Computed values

| compound | symmetry | system | measured | theory | computed band gap [eV] |
|---|---|---|---|---|---|
| MgZnO2 | P4mm | +1.5% uniaxial strain along [001] | Mg0.5Zn0.5O (alloy): band gap = 4.5 eV (film) | DFT (LDA) | 1.78 |